{"formula": "a-SiO2 with 2.1 OSiMe3/nm² and 2.1 OH/nm²", "case": "C atom (in C11H20O2; bonded to 3 H and C; one of 6 alike) of reacted 2,2,6,6-tetramethyl-3,5-heptanedione (enol) (turned into C12H23O2 (with CH3 from the slab, on Si)), at a coverage of 0.69/nm²", "xc": "r2SCAN ΔSCF on r2SCAN+rVV10 geometries", "remark": "not checked against measurements; one small patch, and a learned potential made the glass; the surface is metastable, as it has a lower form; other products may be lower", "core-level C 1s binding-energy shift (relative to C bonded to 3 H and C in gaseous Hthd, a mean over 6 such atoms) [eV]": -0.99, "initial-state part of the C 1s shift (relative to C bonded to 3 H and C in gaseous Hthd, a mean over 6 such atoms) [eV]": -0.50, "final-state (screening) part of the C 1s shift (relative to C bonded to 3 H and C in gaseous Hthd, a mean over 6 such atoms) [eV]": -0.49}
{"formula": "Ni", "sg": "Fm-3m", "case": "open step along [11-2] on the (111) surface, unreconstructed, one layer high, from the vicinal (132) surface with terraces 4.9 Å wide", "xc": "DFT-PBEsol", "remark": "the same calculation in r2SCAN+rVV10 missed its lab check", "energy to form one repeat length of step edge [meV]": 875, "formation energy per unit length of step edge [meV/Å]": 206.3}
{"formula": "free-standing (100) slab of polar orthorhombic (Pca21) Hf0.5Zr0.5O2 with 6 cation layers", "case": "P along c, Hf/Zr alternating planes, 1×2, bare, 2×Nd_Hf and 1×V_O per 51 Å² cell, dopants in cation layer 2 from the undoped film's lower-vacuum-level face", "xc": "r2SCAN+rVV10", "remark": "this method missed its lab check; the doped film is only metastable; the doped film is only metastable with the dopants in the middle", "segregation energy relative to the film centre, negative if favourable [eV per Nd]": -0.042}
{"formula": "amorphous oxide of In and Ga in the atomic ratio 1:5", "case": "O atom (bonded to 3 Ga; 2.52 Å from the defect) at interstitial H (charge +1; as a hydroxyl; nearest metals Ga at 2.3 Å, In at 2.4 Å, Ga at 2.5 Å, In at 2.7 Å and Ga at 2.8 Å)", "xc": "DFT-r2SCAN", "remark": "not checked against measurements; a learned potential made the glass; without the cell's charged background, about 0.2 eV higher per unit of positive charge; with the core hole its sign may differ", "O 1s binding energy shift in the initial-state approximation, relative to the O mean in the pristine film [eV]": 0.29, "initial-state O 1s core-level binding energy shift relative to the same atom in the defect-free structure [eV]": 0.21}
{"formula": "NbN", "sg": "P-6m2", "case": "Sb migration by the vacancy mechanism, on Nb's site, paired with a vacancy of Nb", "xc": "PBEsol on r2SCAN geometries", "remark": "the same calculation in r2SCAN missed its lab check", "activation energy of diffusion at a fixed vacancy concentration [eV]": 2.78}
{"formula": "Si (elemental silicon)", "case": "Pt_Si-Sn_Si complex, global-minimum configuration found for each charge state", "xc": "DD-r2SCAN", "remark": "the spin is unsure", "defect relaxation volume for q = 0 [Å3]": 9.2, "min. slope of formation energy vs. (001) biaxial tensile strain across orientational variants of the defect, charge 0 [meV/%]": -153, "(dE_f/dε_∥)_max over orientations, (001) biaxial strain, tension positive, q = 0 [meV/%]": -32, "lowest slope of formation energy vs. tensile strain among defect orientations, uniaxial stress along [110], charge 0 [meV/%]": -166, "maximum ∂E_form/∂ε over orientations, uniaxial tension along [110] with lateral relaxation, charge state 0 [meV/%]": 23}
{"formula": "hafnon (hafnium orthosilicate)", "case": "P_Si-Ti_Hf complex, charge state -2, total spin 1/2, approximate point group C1", "xc": "DFT-HSE06", "N↑ − N↓ summed over all Hf atoms [electrons]": 0.01, "N↑ − N↓ summed over all O atoms [electrons]": 0.07, "N↑ − N↓ summed over all P atoms [electrons]": 0.00, "N↑ − N↓ summed over all Si atoms [electrons]": 0.00, "N↑ − N↓ summed over all Ti atoms [electrons]": 0.92}
{"formula": "the reaction CH3OH* → CH3O* + H* on Ir(111) precovered with 1.9 (Cp) per nm²", "case": "1.61 nm² cell", "xc": "r2SCAN+rVV10//rev-vdW-DF2", "remark": "not checked against measurements; the layer has a lower arrangement that the search missed", "surface reaction energy ΔE, each adsorbate in its own cell [eV]": -0.21}
{"formula": "hydroxyl-covered hexagonal La2O3(0001) bearing 10.0 OH groups per square nanometer", "case": "C atom (in C4H10AlO; bonded to 3 H and C; one of 2 alike) of the adsorbed product of the step O-H* + AlMe2(OiPr) → O-AlMe(OiPr)* + CH4, at a coverage of 0.83/nm²", "xc": "PBEsol ΔSCF on r2SCAN+rVV10 geometries", "remark": "its lab check passed, but had no case like this; one of several forms of this termination; the surface is metastable, as it has a lower form; the product may have lower forms; a little less sure, as it converged slowly", "BE(C 1s) relative to E_vac of the surface prior to adsorption (single-line experimental calibration) [eV]": 288.96}
{"formula": "rutile stannic oxide", "sg": "P42/mnm, no. 136", "case": "Ni_Sn defect, charge +1, spin 1/2, about C2v symmetry, nucleus: O with 1 Ni at 1.85 Å and 2 Sn at 2.11 Å, 3.78 Å from the atom with the most spin", "xc": "PBEsol on HSE06 geometries", "remark": "the sign means little, as η is near 1", "nuclear quadrupole coupling constant of ¹⁷O [MHz]": 7.23}
{"formula": "substitutional nitrogen (N_O) near the interface in an amorphous HfO2-on-InGa3Zn2O8 stack, both layers amorphous", "case": "a-HfO2 side, 1.9 Å from interface 1, local coordination 3 Hf + 1 Zn", "xc": "DFT-r2SCAN", "remark": "one site in one model; one charge is only metastable; includes a wider rearrangement of the stack; not converged with the cell's size; the same calculation in HSE06 missed its lab check", "Et − Ev (+4/+3), a-InGa3Zn2O8 [eV]": 2.18, "Et − Ev (+4/-1), a-InGa3Zn2O8 [eV]": 1.84, "Et − Ev (+3/+2), a-InGa3Zn2O8 [eV]": 2.32}
{"formula": "Mg-substituted BP (F-43m, B-site dopant fraction 6.25%, dopant concentration 2.7×10²¹ cm⁻³)", "case": "regularly spaced neutral dopants, constrained to the pristine r2SCAN cell, no SO coupling", "xc": "DFT-r2SCAN", "remark": "the same calculation in HSE06 missed its lab check", "calculated doping-induced band gap change between the host-like band edges [eV]": -0.355}
{"formula": "tetragonal InAlP2", "sg": "P-4m2, no. 115", "case": "K_In defect", "xc": "r2SCAN with HSE06 band edges", "transition level ε(-2/-1) measured from the VBM [eV]": 1.27, "transition level ε(-2/-1) measured down from the CBM [eV]": 1.00}
{"formula": "cubic indium sesquioxide", "case": "Pd_In defect, on In bonded to 6 O at 2.18 Å on average, magnetization 0 μB per cell at charge +1 and 1 μB per cell at charge 0", "xc": "DFT-r2SCAN", "remark": "one charge would lose its carrier to a band; from an extrapolated curve; such values missed their lab check", "ΔE_rel at q = 0, initial geometry q = +1 [eV]": 0.97, "Huang–Rhys factor in charge state 0, starting from the geometry of charge state +1": 24}
{"formula": "TiSi2O6 in non-crystalline form", "case": "one N2 molecule, at one cell's bottleneck, in a ring of 3 Ti, 3 Si and 6 O atoms, centred 2.08 Å from the nearest atom of the undisturbed glass, closest contact N to O 2.59 Å, at the transition state", "xc": "r2SCAN+rVV10", "remark": "a learned potential made the glass", "harmonic vibrational frequency of the guest's highest mode with the glass atoms frozen [1/cm]": 2480, "2nd highest harmonic frequency of the guest (host atoms fixed) [1/cm]": 280, "harmonic wavenumber ν̃ of the 3rd highest guest mode in a rigid glass matrix [1/cm]": 260, "4th highest harmonic frequency of the guest (host atoms fixed) [1/cm]": 210, "5th highest harmonic frequency of the guest (host atoms fixed) [1/cm]": 200}
{"formula": "otherwise H-covered 3C-SiC(001)-2×1", "case": "reaction SiHCl3(g) → SiHCl2* + Cl* (dissociative adsorption) at the two atoms of one dimer (bare Si and bare Si), 1.52 nm² cell", "xc": "transition-state theory on RPBE//r2SCAN+rVV10", "remark": "r2SCAN+rVV10 missed its lab check on barriers", "log10 r (r in s⁻¹ per free site), from the gas phase at 1 Torr and 1100 °C": -0.5, "log10 r (r in s⁻¹ per free site), from the gas phase at 1 Torr and 1350 °C": -0.1, "log10 r (r in s⁻¹ per free site), from the gas phase at 1 Torr and 1600 °C": 0.1}